Relaxed structures from a DFT study of Ir on W's site at the 1/2⟨111⟩ 71° mixed dislocation in W (Im-3m)

They can include metastable forms and reference structures, such as a clean host or a free molecule. Learned potentials proposed many of the starting structures, and made any amorphous part.

The defect in the dipole's cell (IrW608), relaxed in PBEsol with the first 426 atoms held:
609
Lattice="37.532 0 -0.4553 1.2473 31.2353 0.4388 0 0 8.1959" pbc="T T T"
W 36.922 8.81 -0.157
W 33.022 10.916 -0.154
W 36.726 13.341 -0.213
W 25.342 1.913 -0.13
W 33.29 2.059 -0.055
W 29.279 4.149 -0.1
W 21.42 4.219 -0.142
W 37.208 4.397 -0.07
W 25.363 6.362 -0.116
W 33.159 6.452 -0.11
W 17.566 6.561 -0.118
W 29.231 8.595 -0.12
W 21.526 8.669 -0.101
W 25.385 10.83 -0.106
W 17.797 11.057 -0.054
W 29.192 13.066 -0.135
W 21.614 13.177 -0.065
W 37.399 0.061 0.01
W 13.908 8.953 -0.039
W 6.756 9.249 0.12
W 10.371 11.446 0.058
W 2.994 11.273 0.212
W 26.29 24.372 0.174
W 22.369 26.709 0.159
W 22.564 31.059 0.244
W 3.523 6.744 0.343
W 26.559 28.706 0.284
W 30.724 26.583 0.443
W 30.574 30.956 0.372
W 3.838 2.419 0.469
W 34.691 28.949 0.456
W 7.907 4.784 0.565
W 35.304 20.107 0.642
W 34.958 24.601 0.555
W 20.04 2.066 0.737
W 11.978 2.424 0.666
W 35.546 11.012 0.735
W 35.432 15.554 0.689
W 31.661 17.626 0.715
W 31.445 22.164 0.694
W 27.98 1.911 0.811
W 24.043 4.155 0.781
W 31.907 4.207 0.823
W 16.131 4.413 0.751
W 27.957 6.356 0.797
W 20.171 6.474 0.792
W 35.771 6.537 0.798
W 12.288 6.76 0.789
W 24.091 8.611 0.802
W 31.803 8.641 0.783
W 16.423 8.842 0.838
W 27.934 10.818 0.79
W 20.313 10.959 0.836
W 24.13 13.098 0.822
W 31.718 13.124 0.751
W 27.919 15.289 0.785
W 24.166 17.601 0.849
W 27.91 19.725 0.782
W 35.968 2.169 0.872
W 12.826 11.303 0.92
W 20.399 15.504 0.876
W 24.369 22.143 0.865
W 9.076 9.259 1.008
W 1.271 26.945 0.972
W 5.451 11.428 1.072
W 1.678 13.475 1.123
W 1.591 18.018 1.079
W 25.101 26.576 1.12
W 21.138 28.942 1.104
W 1.912 8.925 1.174
W 25.244 30.956 1.188
W 2.36 4.516 1.311
W 6.277 6.861 1.318
W 29.261 28.708 1.277
W 33.258 31.059 1.315
W 2.561 0.18 1.399
W 6.558 2.53 1.437
W 29.542 24.377 1.395
W 33.459 26.722 1.402
W 37.383 29.07 1.386
W 37.806 20.226 1.523
W 33.908 22.313 1.539
W 37.581 24.701 1.46
W 14.682 2.297 1.61
W 10.719 4.663 1.593
W 34.229 13.221 1.635
W 37.92 15.684 1.569
W 34.142 17.763 1.59
W 30.37 19.81 1.641
W 22.698 1.971 1.667
W 30.627 1.967 1.747
W 26.66 4.128 1.707
W 18.784 4.309 1.671
W 34.549 4.293 1.742
W 22.768 6.404 1.702
W 30.556 6.389 1.712
W 14.949 6.658 1.708
W 26.66 8.584 1.707
W 18.968 8.748 1.732
W 34.368 8.715 1.682
W 30.483 10.849 1.685
W 22.843 10.88 1.731
W 26.659 13.057 1.709
W 30.436 15.331 1.663
W 26.661 17.521 1.716
W 26.745 21.979 1.705
W 11.452 9.096 1.848
W 15.3 11.17 1.795
W 19.111 13.28 1.779
W 22.894 15.396 1.759
W 22.994 19.936 1.793
W 7.911 11.514 1.931
W 23.532 24.479 1.924
W 4.376 9.074 2.019
W 4.16 13.613 1.998
W 23.842 28.814 2.048
W 19.877 31.177 2.043
W 0.517 11.131 2.072
W 27.912 26.455 2.149
W 27.909 30.916 2.146
W 0.861 6.637 2.158
W 31.981 28.82 2.245
W 35.952 31.177 2.249
W 1.129 2.289 2.257
W 5.096 4.655 2.27
W 36.144 26.841 2.329
W 9.261 2.533 2.429
W 36.43 22.428 2.415
W 32.297 24.494 2.371
W 17.369 2.176 2.541
W 9.531 6.867 2.54
W 36.726 13.341 2.519
W 32.94 15.429 2.542
W 36.627 17.897 2.471
W 32.826 19.965 2.501
W 25.342 1.913 2.602
W 29.279 4.149 2.632
W 21.42 4.219 2.59
W 13.451 4.529 2.555
W 25.363 6.362 2.616
W 33.159 6.452 2.622
W 17.566 6.561 2.614
W 29.231 8.595 2.612
W 21.526 8.669 2.631
W 36.922 8.81 2.575
W 25.385 10.83 2.626
W 33.022 10.916 2.578
W 29.192 13.066 2.597
W 25.4 15.314 2.639
W 29.167 17.53 2.582
W 29.065 21.989 2.593
W 37.399 0.061 2.742
W 33.29 2.059 2.677
W 37.208 4.397 2.662
W 13.908 8.953 2.693
W 17.797 11.057 2.678
W 21.614 13.177 2.667
W 21.683 17.723 2.705
W 25.449 19.793 2.655
W 10.371 11.446 2.79
W 2.529 29.18 2.769
W 6.756 9.249 2.852
W 2.994 11.273 2.944
W 2.88 15.809 2.904
W 26.289 24.372 2.905
W 22.369 26.709 2.891
W 26.559 28.706 3.016
W 22.564 31.059 2.976
W 3.523 6.744 3.075
W 30.574 30.956 3.104
W 3.838 2.419 3.201
W 30.724 26.583 3.175
W 34.69 28.949 3.188
W 7.907 4.784 3.297
W 34.958 24.601 3.287
W 11.978 2.424 3.398
W 35.432 15.554 3.421
W 31.661 17.626 3.447
W 35.304 20.107 3.374
W 31.445 22.164 3.426
W 27.98 1.911 3.543
W 20.04 2.066 3.469
W 24.043 4.155 3.513
W 16.131 4.413 3.483
W 27.957 6.356 3.529
W 20.171 6.474 3.524
W 35.771 6.537 3.53
W 12.288 6.76 3.521
W 24.091 8.611 3.534
W 31.803 8.641 3.515
W 27.934 10.818 3.522
W 35.546 11.012 3.467
W 31.718 13.124 3.483
W 27.919 15.289 3.517
W 27.909 19.725 3.514
W 35.968 2.169 3.604
W 31.907 4.207 3.555
W 16.423 8.842 3.57
W 20.313 10.959 3.568
W 24.13 13.098 3.554
W 20.399 15.504 3.608
W 24.166 17.601 3.581
W 24.369 22.143 3.597
W 9.076 9.259 3.741
W 12.826 11.303 3.652
W 1.271 26.945 3.704
W 5.451 11.428 3.804
W 1.591 18.018 3.811
W 21.138 28.942 3.835
W 1.912 8.925 3.906
W 1.678 13.475 3.855
W 25.101 26.576 3.852
W 25.244 30.956 3.92
W 2.36 4.516 4.043
W 6.277 6.861 4.05
W 29.261 28.708 4.009
W 33.258 31.059 4.047
W 2.561 0.18 4.131
W 29.542 24.378 4.127
W 33.459 26.722 4.134
W 37.383 29.07 4.118
W 6.558 2.53 4.169
W 37.581 24.701 4.192
W 14.682 2.297 4.342
W 10.719 4.663 4.325
W 37.92 15.684 4.301
W 34.142 17.763 4.322
W 37.806 20.226 4.255
W 33.908 22.313 4.271
W 22.698 1.971 4.399
W 26.66 4.128 4.439
W 18.784 4.309 4.403
W 22.768 6.404 4.434
W 30.556 6.389 4.444
W 14.949 6.658 4.44
W 26.66 8.584 4.439
W 34.368 8.715 4.414
W 30.483 10.849 4.417
W 26.659 13.057 4.441
W 34.229 13.221 4.367
W 30.436 15.331 4.395
W 26.661 17.521 4.448
W 30.37 19.81 4.373
W 26.745 21.979 4.436
W 30.627 1.967 4.479
W 34.549 4.293 4.474
W 18.968 8.748 4.464
W 22.843 10.88 4.463
W 15.3 11.17 4.526
W 19.111 13.28 4.511
W 22.894 15.396 4.491
W 22.995 19.936 4.525
W 11.452 9.096 4.58
W 7.911 11.514 4.663
W 4.16 13.613 4.73
W 23.532 24.479 4.656
W 4.376 9.074 4.751
W 0.517 11.131 4.804
W 23.842 28.814 4.78
W 19.877 31.177 4.775
W 0.861 6.637 4.89
W 27.912 26.455 4.881
W 27.908 30.916 4.878
W 1.129 2.289 4.989
W 5.096 4.655 5.002
W 31.981 28.82 4.977
W 35.952 31.177 4.981
W 36.43 22.428 5.147
W 32.297 24.494 5.102
W 36.144 26.841 5.061
W 9.261 2.533 5.161
W 36.627 17.897 5.203
W 32.826 19.965 5.233
W 25.342 1.913 5.334
W 17.369 2.176 5.273
W 21.42 4.219 5.322
W 13.451 4.529 5.287
W 25.363 6.362 5.348
W 17.566 6.561 5.346
W 9.53 6.866 5.272
W 29.231 8.595 5.344
W 36.922 8.81 5.307
W 33.022 10.916 5.31
W 29.192 13.066 5.329
W 36.726 13.341 5.251
W 32.94 15.429 5.274
W 29.167 17.53 5.314
W 29.065 21.989 5.325
W 33.29 2.059 5.409
W 29.279 4.149 5.364
W 37.207 4.397 5.394
W 33.159 6.452 5.354
W 21.526 8.669 5.363
W 13.908 8.953 5.425
W 25.385 10.83 5.358
W 17.797 11.057 5.41
W 21.614 13.177 5.399
W 25.4 15.314 5.371
W 21.683 17.723 5.437
W 25.449 19.793 5.387
W 37.399 0.061 5.474
W 10.371 11.446 5.522
W 2.529 29.18 5.501
W 6.756 9.249 5.584
W 2.88 15.809 5.636
W 26.29 24.372 5.637
W 22.369 26.709 5.623
W 2.994 11.273 5.676
W 26.559 28.706 5.748
W 22.564 31.059 5.708
W 3.523 6.744 5.807
W 30.574 30.956 5.836
W 3.838 2.419 5.933
W 30.724 26.583 5.907
W 34.69 28.949 5.92
W 7.907 4.784 6.029
W 34.958 24.601 6.019
W 11.978 2.424 6.13
W 35.304 20.107 6.106
W 20.04 2.066 6.201
W 24.043 4.155 6.245
W 16.131 4.413 6.215
W 31.803 8.641 6.246
W 35.546 11.012 6.199
W 31.718 13.124 6.215
W 27.919 15.289 6.249
W 35.432 15.554 6.153
W 31.661 17.626 6.179
W 27.909 19.725 6.246
W 31.445 22.164 6.158
W 27.98 1.911 6.275
W 35.968 2.169 6.336
W 31.907 4.207 6.287
W 27.957 6.356 6.261
W 20.171 6.474 6.256
W 35.771 6.537 6.262
W 12.288 6.76 6.253
W 24.091 8.611 6.266
W 16.423 8.842 6.302
W 27.934 10.818 6.254
W 20.313 10.959 6.3
W 24.13 13.098 6.286
W 20.399 15.504 6.34
W 24.166 17.601 6.313
W 24.369 22.143 6.329
W 12.826 11.303 6.384
W 1.271 26.945 6.436
W 9.076 9.26 6.472
W 5.451 11.428 6.536
W 1.591 18.018 6.543
W 1.912 8.925 6.638
W 1.678 13.475 6.587
W 25.101 26.576 6.584
W 21.138 28.942 6.567
W 29.261 28.708 6.741
W 25.244 30.956 6.652
W 2.36 4.516 6.775
W 6.277 6.861 6.782
W 33.258 31.059 6.779
W 2.561 0.18 6.863
W 6.558 2.53 6.901
W 29.542 24.377 6.859
W 37.581 24.701 6.924
W 33.459 26.722 6.866
W 37.383 29.07 6.85
W 37.92 15.684 7.033
W 37.806 20.226 6.987
W 33.908 22.313 7.003
W 22.698 1.971 7.132
W 14.682 2.297 7.074
W 18.784 4.309 7.135
W 10.719 4.663 7.057
W 34.368 8.715 7.146
W 30.483 10.849 7.149
W 34.229 13.221 7.099
W 30.436 15.331 7.127
W 34.142 17.763 7.054
W 30.37 19.81 7.105
W 30.627 1.967 7.211
W 26.66 4.128 7.171
W 34.549 4.293 7.206
W 22.768 6.404 7.166
W 30.556 6.389 7.176
W 14.949 6.658 7.172
W 26.66 8.584 7.171
W 18.968 8.748 7.196
W 22.843 10.88 7.195
W 26.659 13.057 7.173
W 19.111 13.28 7.243
W 22.894 15.396 7.223
W 26.661 17.521 7.18
W 26.745 21.979 7.169
W 11.452 9.096 7.312
W 15.3 11.17 7.259
W 22.995 19.936 7.257
W 7.911 11.514 7.395
W 23.532 24.479 7.388
W 4.376 9.074 7.483
W 0.517 11.131 7.536
W 4.16 13.613 7.462
W 23.842 28.814 7.512
W 19.877 31.177 7.507
W 0.861 6.637 7.622
W 27.912 26.455 7.613
W 27.909 30.916 7.61
W 1.129 2.289 7.721
W 5.096 4.655 7.734
W 31.981 28.82 7.709
W 35.952 31.177 7.713
W 32.297 24.494 7.835
W 36.144 26.841 7.793
W 9.261 2.532 7.893
W 36.627 17.897 7.935
W 36.43 22.428 7.879
W 17.369 2.176 8.005
W 13.451 4.529 8.019
W 9.531 6.866 8.004
W 32.94 15.429 8.006
W 29.167 17.53 8.046
W 32.826 19.965 7.965
W 25.4 15.314 8.103
W 25.449 19.793 8.119
W 29.065 21.989 8.057
W 21.683 17.723 8.169
W 2.529 29.18 8.234
W 2.88 15.809 8.368
W 6.654 13.71 0.132
W 7.911 0.323 0.569
W 15.943 0.061 0.672
W 16.619 13.394 0.893
W 16.707 17.961 0.934
W 20.521 20.069 0.92
W 9.159 13.718 0.997
W 12.926 15.846 0.955
W 9.159 18.176 1.008
W 5.341 20.392 1.028
W 12.965 20.386 0.965
W 1.453 22.524 1.032
W 16.859 22.491 0.986
W 9.19 22.654 0.986
W 20.872 24.581 1.007
W 5.267 24.85 1.002
W 13.037 24.81 0.991
W 17.035 26.928 1.043
W 9.156 27.117 1.011
W 5.193 29.273 0.968
W 13.122 29.265 1.046
W 5.385 15.907 1.052
W 10.575 0.281 1.526
W 15.42 15.736 1.838
W 19.2 17.847 1.821
W 11.654 13.64 1.864
W 7.903 15.953 1.93
W 11.691 18.144 1.891
W 15.505 20.281 1.878
W 7.889 20.423 1.924
W 19.395 22.396 1.877
W 4.019 22.598 1.931
W 11.73 22.628 1.931
W 15.648 24.765 1.923
W 7.865 24.881 1.917
W 3.914 27.032 1.891
W 11.779 27.081 1.933
W 7.842 29.325 1.905
W 4.104 18.115 1.963
W 19.688 26.826 1.962
W 15.78 29.173 1.977
W 5.246 0.281 2.342
W 13.255 0.179 2.469
W 14.136 13.517 2.74
W 17.909 15.621 2.723
W 10.42 15.926 2.808
W 14.202 18.072 2.773
W 18.023 20.183 2.769
W 10.437 20.412 2.818
W 21.912 22.286 2.753
W 6.6 22.645 2.828
W 14.292 22.57 2.814
W 18.255 24.677 2.833
W 2.663 24.787 2.824
W 10.458 24.875 2.828
W 14.394 27.01 2.848
W 6.541 27.09 2.815
W 10.479 29.326 2.845
W 6.654 13.71 2.864
W 6.63 18.174 2.85
W 2.8 20.323 2.868
W 18.451 29.062 2.905
W 7.912 0.321 3.3
W 15.943 0.061 3.403
W 16.619 13.394 3.624
W 9.161 13.719 3.729
W 12.926 15.844 3.686
W 16.709 17.96 3.665
W 9.167 18.192 3.743
W 20.519 20.069 3.651
W 12.976 20.361 3.717
W 16.841 22.491 3.721
W 9.163 22.655 3.74
W 20.87 24.58 3.738
W 13.052 24.833 3.746
W 5.265 24.85 3.733
W 9.167 27.101 3.746
W 5.194 29.271 3.7
W 5.386 15.909 3.783
W 5.338 20.391 3.76
W 1.453 22.524 3.764
W 17.037 26.93 3.775
W 13.122 29.266 3.778
W 10.576 0.281 4.258
W 11.655 13.639 4.596
W 15.42 15.737 4.569
W 19.2 17.847 4.554
W 11.691 18.144 4.624
W 15.505 20.282 4.61
W 19.397 22.396 4.608
W 11.73 22.629 4.623
W 7.866 24.883 4.648
W 3.914 27.032 4.623
W 7.84 29.327 4.636
W 7.902 15.951 4.661
W 4.104 18.116 4.695
W 7.889 20.422 4.656
W 4.021 22.598 4.662
W 15.648 24.763 4.654
W 19.688 26.826 4.695
W 11.776 27.082 4.664
W 15.779 29.171 4.708
W 5.246 0.282 5.074
W 13.256 0.181 5.2
W 14.137 13.515 5.472
W 17.91 15.619 5.454
W 10.421 15.928 5.539
W 14.211 18.054 5.507
W 18.021 20.183 5.501
W 21.912 22.286 5.485
W 6.543 27.089 5.547
W 6.654 13.709 5.595
W 6.631 18.176 5.582
W 2.798 20.323 5.6
W 10.448 20.436 5.572
W 6.582 22.644 5.562
W 14.265 22.571 5.568
W 18.252 24.677 5.564
W 2.66 24.786 5.555
W 10.473 24.851 5.583
W 14.405 27.025 5.584
W 18.452 29.063 5.636
W 10.479 29.323 5.576
W 7.912 0.321 6.032
W 15.942 0.061 6.135
W 16.619 13.394 6.356
W 12.926 15.845 6.42
W 16.708 17.961 6.399
W 20.52 20.069 6.383
W 12.989 20.338 6.44
W 16.851 22.491 6.446
W 5.194 29.271 6.432
W 9.16 13.719 6.461
W 5.385 15.909 6.515
W 9.163 18.184 6.469
W 5.34 20.391 6.493
W 1.454 22.524 6.496
W 9.133 22.658 6.462
W 20.87 24.581 6.47
W 5.266 24.851 6.466
W 13.066 24.859 6.467
W 17.036 26.929 6.507
W 9.161 27.109 6.472
W 13.122 29.267 6.51
W 10.575 0.283 6.99
W 11.655 13.639 7.328
W 15.421 15.734 7.301
W 19.2 17.846 7.286
W 15.504 20.282 7.342
W 19.398 22.396 7.341
W 7.902 15.95 7.393
W 4.103 18.115 7.427
W 11.691 18.145 7.356
W 7.891 20.423 7.388
W 4.017 22.598 7.395
Ir 11.73 22.63 7.374
W 15.646 24.763 7.387
W 7.867 24.88 7.38
W 19.69 26.826 7.427
W 3.913 27.032 7.355
W 11.777 27.08 7.396
W 15.781 29.173 7.441
W 7.84 29.328 7.367
W 5.247 0.281 7.806
W 13.255 0.179 7.933
W 14.136 13.516 8.204
W 17.91 15.621 8.187
W 14.205 18.064 8.242
W 18.022 20.183 8.232
W 21.911 22.286 8.216
W 10.421 15.927 8.27
W 6.63 18.175 8.313
W 2.8 20.323 8.332
W 10.423 20.388 8.29
W 6.591 22.644 8.297
W 14.322 22.572 8.287
W 18.253 24.678 8.296
W 2.662 24.787 8.288
W 10.445 24.9 8.303
W 14.4 27.019 8.319
W 6.542 27.089 8.278
W 10.48 29.325 8.308
W 18.451 29.062 8.368
